a search for hops corrected in HSE06 (with a learned potential, which alone relaxed some or all structures) run on trigonal O9 Si4 Sr1 in P321, No. 150 (remark: here with no correction for the supercell's size) finished: HSE06-calculated migration energy Em of Cu_i along the easiest route = 1.171 eV
r²SCAN+rVV10 run on trigonal Fe1 I6 Zr1 in P-31c, No. 163 finished: formation energy from the elements = -0.78 eV/atom
r2SCAN meta-GGA run on cubic Tl1 Y3(111) slab in Pm-3m, No. 221 finished: electron work function = 3.41 eV
r2SCAN meta-GGA run on cubic B1 In1 Ti3(100) slab in Pm-3m, No. 221 finished: r2SCAN molecular adsorption energy of H2 = -0.29 eV